[PBEsol ΔSCF on HSE06 geometries] Si3N4/Si(001), N atom (bonded to 3 Si at 1.72 to 1.94 Å; 2.5 Å from the defect's centre; 0.8 Å into the amorphous Si3N4 from the interface) at interstitial H (charge -1; 1.0 Å into the Si from the interface) in a stack (remark: atoms' shifts narrowly missed their lab check; one small model of the interface): N 1s chemical shift relative to the same atom in the absence of the defect = 0.77 eV, initial-state term of ΔEB(N 1s) relative to the same atom in the defect-free model = 0.71 eV, final-state contribution to the N 1s core-level shift relative to the same atom without the defect = 0.06 eV
[HSE06 ΔSCF on r²SCAN+rVV10 geometries] α-Al2O3 (0001) (hydroxylated, bridging OH: 15.3 nm⁻²), N atom (in C12H29N3Ta; bonded to C and Ta) of the adsorbed product of the step O-H* + Ta(NtBu)(NEt2)3 → O-Ta(NtBu)(NEt2)2* + HNEt2, adsorbed at a surface density of 0.73 × 10¹⁴ per cm² (remark: not checked against measurements; the product may have lower forms): core-level N 1s binding-energy shift (relative to N bonded to C and Ta in gaseous Ta(NtBu)(NEt2)3) = -1.24 eV